Computed values

| Crystal | Case | Theory | Remark | Result |
|---|---|---|---|---|
| Si(110) surface with all other surface sites capped by H | reaction Sb(CH3)3(g) → Sb(CH3)2* + CH3* (dissociative adsorption) at two bonded surface atoms (bare Si and bare Si), surface cell area 1.25 nm² | r2SCAN+rVV10 | this method missed its lab check on barriers | activation energy from the adsorbed state 1.63 eV; E$_{TS}$ relative to separated reactants 0.29 eV; activation energy for the back reaction 2.97 eV |
| OH-covered SiO$_2$ (101) surface (α-cristobalite model) with 4.9 (Si-O)3Si-OH groups per nm² | etch step (*NH)3SiF + HCl(g) → (*NH)2SiClF + *NH2 (HCl breaking the Si-N back bond; NH in place of three of the site's O neighbours), surface unit cell of 1.63 nm² | HSE06-D3(BJ)//r2SCAN+rVV10 | r2SCAN+rVV10 missed its lab check on barriers; a higher saddle may lie on the way; the saddle covers only a later part of the step | activation energy from the adsorbed state 0.73 eV; transition state energy with respect to the separated reactants 0.23 eV; overall activation barrier (maximum energy increase from any state to a subsequent one) 0.73 eV |
| Ge(110) surface with all other surface sites capped by H | reaction Si2H5* → SiH* + SiH4(g) (elimination from an adsorbed fragment; the group's SiH3 leaves with one of its own H atoms) at two bonded surface atoms (Ge-Si2H5 and Ge-H), surface cell area 1.36 nm² | r2SCAN+rVV10 | not checked against measurements | ΔE‡ 1.78 eV; barrier for the back reaction of the adsorbed products 0.01 eV; E$_a$,overall incl. desorption (largest energy increase from any state to a later one) 1.99 eV |
| amorphous HfO2 with 6.7 OH per nm² | reaction O-H* + HfCp(OMe)3 → O-Hf(OMe)3* + CpH (HfCp(OMe)3 = (cyclopentadienyl)trimethoxohafnium), 1.19 nm² cell | ωB97M-V//r2SCAN+rVV10 | r2SCAN+rVV10 missed its lab check on barriers; one patch of a glass that a learned potential made | activation barrier from the adsorbed state 1.51 eV; E$_{TS}$ relative to the separated reactants -1.51 eV |
| glassy Nb$_2$O$_5$ | reaction Nb-O + H2O → Nb-OH + H-O of one molecule with one Nb-O bond, one representative site, d(Nb–O) = 2.05 Å, ∠Nb–O–Nb = 110°, attacked Nb bound to 7 O, leaving O to 2 Nb | PBE0-D3(BJ) on r2SCAN+rVV10 geometries | barely checked against measurements; a learned potential made the glass; other bonds change too; probably about 0.2 eV too low, to judge by coupled cluster on molecules; the search is unsure in glasses with a metal; includes the molecule's move from another atom, where it may react more easily; the attacked bond doesn't fully break | activation energy relative to the molecule's lowest-energy state next to the bond 1.55 eV |
| clean copper (100) surface | reaction SiMe3(NMe2) → C5H14NSi* + H* (by C-H scission; SiMe3(NMe2) = (dimethylamino)trimethylsilane), 1.01 nm² surface unit cell | r2SCAN+rVV10 | this method missed its lab check on barriers | activation barrier from the adsorbed state 1.14 eV; E$_{TS}$ relative to the separated reactants 0.06 eV |
| AlN (10$\bar{1}$0) surface, NH$_2$:Al = 1:1 and H:N = 1:1 in the top layer, NH$_2$ on Al and H on N | reaction N-H* + N-AlMeCl* → (N)2AlCl* + CH4 (later ligand exchange; following N-H* + AlMe2Cl → N-AlMeCl* + CH4; the grafted Al is bonded to one N and one NH2 of the surface), surface cell area 0.93 nm² | rev-vdW-DF2//r2SCAN+rVV10 | r2SCAN+rVV10 missed its lab check on barriers; may be largely strain | ΔE‡ 1.59 eV; barrier for the back reaction of the adsorbed products 1.20 eV |
| bare W(110) | reaction Si(nBu)(OH)3 → Si(nBu)(OH)2* + OH* (Si(nBu)(OH)3 = butyltrihydroxysilane), 1.13 nm² cell | optB88-vdW//r2SCAN+rVV10 | r2SCAN+rVV10 missed its lab check on barriers; the adsorbed molecule has a nearly broken bond | activation barrier from the adsorbed state 0.17 eV |
| adsorbate-free α-MoO$_3$(010) | ligand transfer O* + SO2Cl2 → O-SO2Cl* + Cl*, which hands Cl to a top Mo atom (originally bonded to 6 O), surface unit cell of 1.29 nm² | r2SCAN+rVV10 | not checked against measurements; a lower path may exist; the slab may be too thin | activation energy from the adsorbed state 2.43 eV; transition state energy with respect to the separated reactants 2.05 eV; energy barrier for the back reaction 1.68 eV; overall activation barrier (maximum energy increase from any state to a subsequent one) 2.43 eV |
| β-Si3N4(0001) with 6.0 OH and 6.0 NH per nm² | etch step (*N)2(*NH)SiF + HF(g) + HF(g) → (*N)(*NH)SiF2 + *NH + HF(g) (HF breaking the Si-N back bond (to *N), with a second HF as the proton's relay), 1.50 nm² cell | rev-vdW-DF2//r2SCAN+rVV10 | r2SCAN+rVV10 missed its lab check on barriers; the surface is metastable, as it has a lower form | activation energy from the adsorbed state 0.96 eV; TS energy relative to isolated reactants 0.10 eV; transition-state energy relative to the adsorbed products 0.25 eV |
| clean Si(001)-(2×1) with a single subsurface C dopant atom just under the site | reaction Si2H6(g) → Si2H5* + H* (dissociative adsorption) at the two atoms of one dimer (bare Si and bare Si), surface cell area 2.36 nm² | rev-vdW-DF2//r2SCAN+rVV10 | r2SCAN+rVV10 missed its lab check on barriers | activation energy from the adsorbed state 0.25 eV; E$_{TS}$ relative to separated reactants -0.33 eV; activation energy for the back reaction 1.97 eV; effective energy barrier (largest climb from any state to any later state on the path) 0.25 eV |
| bare Si(001)-2×1 surface | reaction AsH3(g) → AsH2* + H* (dissociative adsorption) at neighbouring atoms of two dimers in one row (bare Ge and bare Ge), surface cell area 2.36 nm² | HSE06-D3(BJ)//r2SCAN+rVV10 | r2SCAN+rVV10 missed its lab check on barriers; a state with two lone dangling bonds may have a lower, spin-polarized form | activation energy from the adsorbed state 0.53 eV; E$_{TS}$ relative to separated reactants -0.52 eV; activation energy for the back reaction 1.26 eV |
| clean (100) surface of TiN | reaction AlMe2(OiPr) → C5H12AlO* + H* (by C-H scission, on the surface's metal atoms; AlMe2(OiPr) = isopropoxodimethylaluminium), 1.16 nm² surface unit cell | RPBE//r2SCAN+rVV10 | r2SCAN+rVV10 missed its lab check on barriers | activation barrier from the adsorbed state 1.98 eV; E$_{TS}$ relative to the separated reactants 1.26 eV |
| amorphous Ta$_2$O$_5$ with 4.7 OH/nm² | reaction O-H* + HfCl4 → O-HfCl3* + HCl, 1.27 nm² surface unit cell | rev-vdW-DF2//r2SCAN+rVV10 | r2SCAN+rVV10 missed its lab check on barriers; a lower path may exist; one patch of a glass that a learned potential made; the slab has a lower form | activation barrier from the adsorbed state 0.70 eV; E$_{TS}$ relative to the separated reactants -1.14 eV |
| amorphous Si4O5N2 | reaction Si-N + H2O → Si-OH + H-N of one molecule with one Si-N bond, at one 1.73 Å bond picked as typical, with the attacked Si bonded to 2 O and 2 N, and the leaving N to 3 Si at angles of 107° and 129° to the bond | PBE0-D3(BJ) on r2SCAN+rVV10 geometries | barely checked against measurements; a learned potential made the glass; other bonds change too; probably about 0.2 eV too low, to judge by coupled cluster on molecules; includes the molecule's move from another atom, where it may react more easily; the attacked bond doesn't fully break | activation energy relative to the molecule's lowest-energy state next to the bond 1.91 eV |
| fluorinated β-Ga2O3(010), with 11.6 F per nm² | ligand transfer F* + CCl4 → Cl* + CFCl3, which hands Cl to a top Ga atom (originally bonded to 3 F and 2 O), 1.37 nm² cell | rev-vdW-DF2//r2SCAN+rVV10 | r2SCAN+rVV10 missed its lab check on barriers; the saddle may be that of another motion; the surface is metastable, as it has a lower form | activation energy from the adsorbed state 0.41 eV; transition state energy with respect to the separated reactants -0.06 eV; E$_{TS}$ − E$_{products}$(ads) 0.36 eV |
| fluorinated α-Al2O3(0001), with 15.3 F per nm² | ligand transfer F* + Si(CH3)3(NMe2) → NMe2* + SiF(CH3)3, which hands NMe2 to a top Al atom (originally bonded to 3 O and 3 F), 1.37 nm² cell | HSE06-D3(BJ)//r2SCAN+rVV10 | r2SCAN+rVV10 missed its lab check on barriers; a higher saddle may lie on the way; a surface atom is also pulled from its site | activation energy from the adsorbed state 2.59 eV; transition state energy with respect to the separated reactants 2.00 eV; E$_{TS}$ − E$_{products}$(ads) 0.54 eV |
| Ru(0001), with a quarter layer of O in hcp hollows (2×2) | reaction BuSH → SBu* + H* (by S-H scission, with the H going to the surface's O; BuSH = butanethiol), 1.01 nm² cell | RPBE//r2SCAN+rVV10 | r2SCAN+rVV10 missed its lab check on barriers | activation barrier from the adsorbed state 0.58 eV; E$_{TS}$ relative to the separated reactants 0.23 eV |
| hydroxylated hexagonal La2O3(0001), with 10.0 OH per nm² | reaction O-Hf(NEtMe)3* + H2O → O-Hf(NEtMe)2(OH)* + HNEtMe (co-reactant's ligand exchange; following O-H* + Hf(NEtMe)4 → O-Hf(NEtMe)3* + HNEtMe; the grafted Hf is bonded to one O and one OH of the surface), 1.20 nm² cell | RPBE//r2SCAN+rVV10 | r2SCAN+rVV10 missed its lab check on barriers; the barrier may be largely the molecule's release from another site | activation energy from the adsorbed state 0.44 eV; E$_{TS}$ relative to separated reactants 0.19 eV; barrier for the back reaction of the adsorbed products 0.64 eV; E$_a$,overall incl. desorption (largest energy increase from any state to a later one) 0.44 eV |
| m-ZrO$_2$($\bar{1}$11) surface hydroxylated with 4.5 bridge-bonded OH per nm² | reaction O-Zr(C5H5)(NMe2)2* → O-Zr(C5H5)(NMeCH2)* + HNMe2 (hydrogen transfer between ligands; following O-H* + ZrCp(NMe2)3 → O-Zr(C5H5)(NMe2)2* + HNMe2; the grafted Zr is bonded to two O of the surface), surface cell area 1.33 nm² | RPBE//r2SCAN+rVV10 | not checked against measurements | ΔE‡ 1.96 eV; barrier for the back reaction of the adsorbed products 0.43 eV; E$_a$,overall incl. desorption (largest energy increase from any state to a later one) 1.96 eV |
| native oxide of Co metal (wurtzite CoO(0001) model, 5.7 bridging OH groups per nm²) | reaction Ru(dmbd)(CO)3 → Ru(dmbd)(CO)2* + CO (Ru(dmbd)(CO)3 = tricarbonyl(2,3-dimethylbutadiene)ruthenium), 1.40 nm² surface unit cell | optB88-vdW//r2SCAN+rVV10 | r2SCAN+rVV10 missed its lab check on barriers; a lower path may exist; this method nearly closes the oxide's gap | activation barrier from the adsorbed state 1.03 eV; E$_{TS}$ relative to the separated reactants 0.27 eV |